Simulation summary

RbNaMgO2 (C2/c), at 5 GPa | DFT-PBEsol | static dielectric constant ε0 11
Ca1 Cd1 Se2 (R-3m) | DFT-PBEsol | static dielectric constant ε0 19
Ge1 Hf2 N4 (I-42d) | DFT-r2SCAN | static dielectric constant ε0 27
sodium lutetium sulfide (R-3m), under biaxial strain of +3% in the (0001) plane | DFT-r2SCAN | static dielectric constant ε0 13
In1 P1 S3 Se1 (P1), +1.5% axial strain in the [001] direction | DFT-r2SCAN | static dielectric constant ε0 9
Ga1 O1 P1 S1 Se2 (P1) | DFT-r2SCAN | static dielectric constant ε0 8
Ba6 Hf1 O8 (Fm-3m), at p = 1 GPa | DFT-r2SCAN | static dielectric constant ε0 22
Fr2 H6 K3 Rb1 (Cm) | DFT-r2SCAN | static dielectric constant ε0 9
SrCa2O3 (P-3m1), at 3 GPa | DFT-r2SCAN | static dielectric constant ε0 14
Li1 Na1 Ra1 Se4 Sn1 (I-4), +1.2% axial strain in the [001] direction | DFT-r2SCAN | static dielectric constant ε0 10
Ag1 Ba1 S2 Sc1 Se1 (Cmcm), at p = 3 GPa | DFT-r2SCAN | static dielectric constant ε0 22
Cs2 Na2 S3 Se1 Zr1 (P1), cell parameters taken from Cs2Ag2ZrS3Se | DFT-r2SCAN | static dielectric constant ε0 7
Ga2 Ge1 O4 (Ama2) | DFT-r2SCAN | static dielectric constant ε0 9
B1 Br1 Mg2 N2 (C2/c), at p = 4 GPa | DFT-r2SCAN | static dielectric constant ε0 9
Al1 O7 Sc1 Si2 (C2), cell parameters taken from LuAlSi2O7 | DFT-r2SCAN | static dielectric constant ε0 13
As2 B2 Ba1 O7 (R32), cell parameters taken from BaSb2B2O7 | DFT-PBEsol | static dielectric constant ε0 14
Y2C3N6 (C2/m) | DFT-PBEsol | static dielectric constant ε0 11
B2 Cd1 O6 Ti1 (R-3) | DFT-PBEsol | static dielectric constant ε0 17
ilmenite-type ZnTiO3 (R-3), +2.25% uniaxial strain along [0001] | r2SCAN+D3(BJ)-ATM | static dielectric constant ε0 24; vs lab value: unstrained ZnTiO3 (R-3): static permittivity 20 (at 1 MHz)
Ge1 Li2 Te4 Zn1 (I-4) | DFT-PBEsol (remark: doubtful) | static dielectric constant ε0 11
AuAsO2 (P21/m), +0.8% biaxial strain in the (001) plane | DFT-PBEsol | static dielectric constant ε0 34
Cd3 Mg2 Se2 Te3 (Imm2), at p = 2 GPa | DFT-r2SCAN | static dielectric constant ε0 9
Br2 Cl1 In1 Sr1 (P21/m), (001) in-plane biaxial strain of +2.4%, no out-of-plane cell relaxation | DFT-PBEsol | static dielectric constant ε0 11
Br6 Hg1 In1 Rb1 (P312) | r2SCAN+D3(BJ)-ATM | static dielectric constant ε0 9